Simulation summary

Crystal; Space group; Case; Functional; Remark; Result; experiment
UIrSn; P-62m; (10-10) surface, 6.3 Å film; r2SCAN meta-GGA; -; net magnetic moment 0.79 μB per atom; -
chalcopyrite CuAlSe2; I-42d; -; r2SCAN meta-GGA; -; "lattice constant a 5.593 Å; lattice constant c 11.04 Å"; a = 5.604, c = 10.977 Å (chalcopyrite)
K₂AgCuF₆; #139; neutral K-site vacancy, supercell size: 30 atoms, reference: pure elements; r2SCAN meta-GGA; -; formation energy 4.97 eV; -
Pt4Pd3Sb; C2/m; Pb substituting for Sb, 1 in 4; MS-B86bl; doubtful: the k-mesh, or the interpolation on it, may be too coarse; density of states within about 0.4 eV of the Fermi level 1.015 states/eV per atom; -